Calculated properties

* Sc2Mg2S2Se3 [P-3m1]: r2SCAN+D3(BJ) hole effective mass (harmonic mean over directions) 0.725 m_0
* Cd4SSe3 [Pm]: r2SCAN-L ΔE_f -0.7 eV per atom
* Sn5S3Se2 [C2/m]: PET-OMAD-S (machine-learned potential) lowest optical-branch frequency at the BZ center (negative for an imaginary mode) 26.72 1/cm
* InZnAuHf [F-43m]: r2SCAN+rVV10 N(E) within ~0.2 eV of E_F 0.283 states/eV per atom
* CuNi5 [P4/mmm], on the lattice of Ni5Ag: BLYP magnetization M 0.5 μB/atom
* IrBi2 [Fm-3m]: PET-OMAD-S (machine-learned potential) Voigt–Reuss–Hill shear modulus 32.00 GPa, modulus of elasticity (Hill average) 87.14 GPa, C11 164.3 GPa, C12 75.31 GPa, C44 25.59 GPa, ν (Hill average) 0.362
* Ta2KCsO6 [Fm-3m]: SevenNet-0 (machine-learned potential) bulk modulus B_0 187 GPa
* Al3In2PAs4 [I-4m2], +3.6% shear strain between [001] and [100]: r²SCAN strain energy E_s 4.847 meV/atom, shearing stress (τ) 1.767 GPa
* Mn2CoB2 [Cmmm]: GGA-PBEsol lowest optical-branch frequency at the BZ center (negative for an imaginary mode) 199.1 1/cm
* M'-gadolinium tantalate, +2% biaxial strain in the (001) plane: HSE lowest optical-branch frequency at the BZ center (negative for an imaginary mode) 91.94 1/cm
* akimotoite (magnesium metasilicate), +4.5% uniaxial strain along [0001]: PET-OMAD-S (machine-learned potential) strain energy E_s 17.14 meV/atom, σ_uniaxial (tensile > 0) 13.38 GPa
* AlAgSc2 [P4/mmm]: AM05 calculated band gap 0.0 eV